First-principles data

LiTa4C4 in No. 87 / PBEsol / shear modulus 138 GPa / Young's modulus (Y) 338 GPa
TlGdTi2O6 in No. 26 / r²SCAN (remark: the magnetic order is undecided) / magnetization M 0.00 μB/atom
Li2Cu5S5 in No. 194 / r²SCAN / smallest principal plasma frequency ħω_p 1.25 eV / middle principal plasma frequency normalised by the highest 1 / solar absorptance αs (flat surface) 53 % / luminous transmittance in daylight (10 nm film) 83 % / localized surface plasmon resonance quality factor −ε1/ε2 at 633 nm 0.00 / reflectance R at λ = 633 nm 33 %
Sc7Se8 in No. 225 / r²SCAN / V/N 21.4 Å^3/atom
TlCdZn2O4 in No. 121 / r²SCAN / mass per unit volume 7.31 g/cm3 / energy relative to competing phases 129 meV atom⁻¹ / cohesion energy 3.35 eV/atom / density of states at the Fermi energy 0.41 per eV per atom
Rb2TiIr2WO12 in No. 8 / r²SCAN / heat of formation -1.75 eV/atom
CrUTiO6 in No. 149 / r²SCAN / mass per unit volume 6.94 g/cm3 / energy relative to competing phases 6 meV atom⁻¹ / cohesion energy 6.58 eV/atom
Nb3I8 in P3m1 / r2SCAN+D4 / mass per unit volume 5.83 g/cm3 / energy relative to competing phases 8 meV atom⁻¹ [lab value: Nb3I8 (β, R-3m): density = 6.171 g/cm³ (X-ray density)]